Pb3Y2MoO9 (space group P-3m1) was studied in DFT-HSE06, where its heat of formation equals -2.1 eV/atom.